crystal  symmetry  system  functional  remark  result  measured
SnBiSbTe4  P2_1/m, No. 11  two-dimensional (2D) nanosheet, 2-layer-thick film  r2SCAN+rVV10  -  electron affinity 4.31 eV  -
lithium tetrachlorozincate  I4_1/amd, No. 141  Te-on-Cl substitution (Te_{Cl}), substituted fraction x = 1/16  PBE0  -  calculated E_LUMO − E_HOMO 0.000 eV  -
Ti6GaPb  P-6m2, No. 187  -  GGA-PBE  -  average DOS within approximately ±0.4 eV of the Fermi level 1.220 states/eV per atom  -
ordered Ta0.5Nb0.5N  P-6, No. 174  P-on-N substitution (P_{N}) (next to 2 Nb and 3 Ta), substituted fraction x = 1/18  GGA-PBE  -  average DOS within approximately ±0.4 eV of the Fermi level 0.146 states/eV per atom  -
ordered Ge0.3Si0.7  Cm, No. 8  Al-on-Si substitution (Al_{Si}) (site 6 of 7), substituted fraction x = 1/21  LDA  -  substitution energy 0.77 eV  -
ScGe2SbTe5  P3m1  Hf substituting for Sc, 1 in 4  rev-vdW-DF2  -  substitution energy 1.42 eV  -
(11-20) lonsdaleite germanium surface  -  H-passivated thin film, t = 6.1 Å  GGA-PBE  -  slab thickness between the outermost non-H nuclei 3.950 Å; shortest distance between non-H atoms 2.464 Å  -
(001) hafnium diselenide surface  P2_1/c, No. 14  slab thickness = 16.2 Å  GGA-PBEsol  -  average nearest-neighbor distance 2.595 Å; slab thickness between the outermost nuclei 15.50 Å; min. internuclear distance 2.452 Å  -
MgMnSeTe  Pm, No. 6  Cu-on-Mn substitution (Cu_{Mn}), substituted fraction x = 1/8  GGA-PBEsol  doubtful: the moment doesn't fit the electron count, so bands are partly filled on this k-mesh  calculated E_LUMO − E_HOMO 0.000 eV  -
Al5PAs2Sb2  P1, No. 1  Si-on-As substitution (Si_{As}) (site 1 of 2), substituted fraction x = 1/6  PET-OMat-S (machine-learned potential)  -  substitution energy 1.52 eV  -
tantalum pentoxide  Cmmm, No. 65  neutral O vacancy defect (Vac_{O}) (site 2 of 3), periodic cell with 28 atoms  GGA-PBEsol  -  calculated largest eigenvalue gap in the neighborhood of the Fermi level 1.574 eV; calculated E_LUMO − E_HOMO 0.552 eV  undoped Ta2O5 (phase not stated): band gap = 4.0 eV (approximate)
Sn6Ge5Si  P1  neutral Ge vacancy (site 4 of 5), 24-atom cell, from the pure elements  r2SCAN+rVV10  doubtful: it includes the strain energy of another functional's geometry  E_form 2.57 eV  -
(101) phi-AgIn2 surface  -  slab thickness = 11.2 Å  GGA-PBE  -  work function φ 4.05 eV  -
Sc2TaNbN4  P-6m2  -  PET-MAD-S 1.6 (machine-learned potential)  -  elastic constant C44 184.2 GPa; Voigt-Reuss-Hill Poisson ratio ν_VRH 0.201; polycrystalline longitudinal sound velocity 7.837 km/s; isotropic aggregate VS 4.793 km/s; Debye temperature from elastic wave velocities 713.8 K  -
MgCu2-type CaAl2  -  Pb-on-Al substitution (Pb_{Al}), substituted fraction x = 1/32  GGA-PBEsol  -  substitution energy 0.28 eV  -
SnSi3CGe3  Pm, No. 6  -  r²SCAN  -  formation energy per atom 0.33 eV atom⁻¹  -